tausonite (STO), strontium-site manganese, chemical potentials referenced to the elemental phases by HSE06 (remark: a hybrid suits this metal reservoir poorly; not checked against measurements) => midgap formation energy 2.99 eV, lowest-formation-energy charge state at midgap 1 e, E_f(q = +3, EF = E_VBM) -0.06 eV, E_f(q = +2, EF = E_VBM) 0.32 eV, E_f(q = +1, EF = E_VBM) 1.33 eV, E_f(q = 0, EF = E_VBM) 3.16 eV
non-crystalline In–Ga–Zn oxide with [In]:[Ga]:[Zn] = 3:2:1, O atom (bonded to 1 In, 1 Ga and 1 Zn; to 2 In, 1 Ga and 1 Zn without the defect; 2.47 Å from the defect) at interstitial H (charge -1; as a hydroxyl; nearest metals Ga at 2.5 Å, Ga at 2.6 Å, Ga at 2.6 Å, In at 2.8 Å and In at 2.8 Å) by r²SCAN (remark: not checked against measurements; a learned potential made the glass; it may ionize in a larger cell; metals trap two of the electrons, and in HSE06 such forms are almost never as stable as charge +1; includes a lasting rearrangement of the glass; without the cell's charged background, about 0.2 eV higher per unit of positive charge; with the core hole its sign may differ) => O 1s binding energy shift without final-state effects, relative to the O average in the defect-free film 0.05 eV, defect-induced initial-state shift in the O 1s binding energy of the same atom -0.15 eV